Computed values

SrSnGeO5 (C2/c) was studied in r2SCAN, where its strongest infrared line equals 726 cm-1, its strongest infrared line's intensity equals 825 km/mol, its total infrared intensity equals 5108 km/mol and its highest polar longitudinal frequency equals 841 cm-1. Within r2SCAN, Ti2Ru3Sb2 (R3m) (T/K = 600) is found to have a frequency below which heat is carried (50%) of 78 cm-1 and a frequency below which heat is carried (90%) of 170 cm-1. Within r2SCAN, MgZn2P2 (P-3m1) is found to have a highest polar longitudinal frequency of 344 cm-1. Within r2SCAN, BeSiAsP (Cc) (remark: signs depend on the cell's orientation) is found to have a second-harmonic coefficient (d32) of 22.8 pm/V, a second-harmonic coefficient (d31) of -22.8 pm/V, a second-harmonic coefficient (d11) of 9.39 pm/V, a second-harmonic coefficient (d12) of -1.64 pm/V, a second-harmonic coefficient (d13) of -1.14 pm/V and a second-harmonic coefficient (d33) of 0.30 pm/V. Ca2Mg2CuP3 (P6_3/mmc) (T/K = 300) was studied in r2SCAN, where its lattice thermal conductivity equals 5.3 W/(m K), its isotopically pure lattice thermal conductivity equals 5.4 W/(m K), its lattice thermal conductivity in 100 nm grains equals 3.9 W/(m K), its lattice thermal diffusivity equals 2.9 mm²/s, its isochoric heat capacity equals 1.85 MJ/(m³ K) and its heat capacity weighted anharmonic linewidth percent of frequency equals 1.3. Within r2SCAN, Zr3O3N2 (Cm) is found to have a highest phonon frequency of 795 cm-1, a highest longitudinal phonon frequency at gamma of 795 cm-1, a mean phonon frequency of 374 cm-1, a Debye temperature of the mean phonon frequency of 718 K, a widest phonon gap of 0 cm-1 and a zero point energy of 69.6 meV/atom. GeTe (Pnma) was studied in r2SCAN+rVV10 and r2SCAN, where its electron Frohlich coupling equals 0.199, its electron polaron binding equals 4.1 meV, its electron polaron mass equals 0.23 m_e, its hole Frohlich coupling equals 0.180, its hole polaron binding equals 3.6 meV and its hole polaron mass equals 0.24 m_e. Within HSE06+SOC, AgAuTeSe3 (P21/m) is found to have a undoped Seebeck coefficient (best conducting, 300 K) of -337 μV/K, a undoped Seebeck coefficient (best conducting, 600 K) of -196 μV/K, a undoped Seebeck coefficient (best conducting, 900 K) of -161 μV/K, a undoped Seebeck coefficient (second, 300 K) of 379 μV/K, a undoped Seebeck coefficient (second, 600 K) of 224 μV/K and a undoped Seebeck coefficient (second, 900 K) of 148 μV/K. Within r2SCAN+U and HSE06, Ba2YWO6 (P4_2/m) is found to have a highest polar longitudinal frequency of 702 cm-1. Within HSE06+SOC, electrons in the conduction band of LaAgO3 (Pbcm) is found to have a highest power factor over relaxation time (300 K) of 14 ×10¹⁰ W/(m K² s), a highest power factor over relaxation time (600 K) of 28 ×10¹⁰ W/(m K² s) and a highest power factor over relaxation time (900 K) of 37 ×10¹⁰ W/(m K² s). Within r2SCAN+rVV10, RbDy2Cl7 (Pnma) (at 300 K) is found to have a median speed (heat carriers along the worst direction) of 1.2 km/s and a median lifetime (heat carriers along the worst direction) of 7.6 ps. CdInPSe (R3m) was studied in HSE06+SOC, where its undoped Seebeck coefficient with scattering by density of states (900 K) equals -715 μV/K. Within HSE06+SOC, AgBiS2 (R-3m) is found to have a undoped conductivity over relaxation time (600 K) of 0.021 ×10¹⁸ per Ω m s and a undoped conductivity over relaxation time (900 K) of 0.34 ×10¹⁸ per Ω m s. Holes in ScAl(BO3)2 (R-3) was studied in HSE06+SOC, where its Seebeck coefficient at 300 K (doping 1e+18 per cm³) equals 661 μV/K, its Seebeck coefficient at 300 K (doping 1e+19 per cm³) equals 463 μV/K, its Seebeck coefficient at 300 K (doping 1e+20 per cm³) equals 271 μV/K and its Seebeck coefficient at 300 K (doping 1e+21 per cm³) equals 120 μV/K. Within r2SCAN+U and HSE06, LaNiO2(O2) (P-1) is found to have an electronic permittivity of 4.86, an ionic permittivity of 9.94, a refractive index of 2.20, a birefringence of 0.453, a reflectance below the gap of 0.141 and an electronic polarisability of 10.4 Å³ per formula unit. Within r2SCAN+rVV10, AlSbSe4 (C2/m) (T/K = 600) (remark: metallic, and in good metals electrons carry most of the heat; the lattice part leaves out scattering by electrons, so may be too high) is found to have a lattice thermal conductivity of 3.1 W/(m K), an isotopically pure lattice thermal conductivity of 3.1 W/(m K), a lattice thermal conductivity in 100 nm grains of 2.3 W/(m K), a lattice thermal diffusivity of 1.9 mm²/s, an isochoric heat capacity of 1.67 MJ/(m³ K) and a heat capacity weighted anharmonic linewidth percent of frequency of 4.8.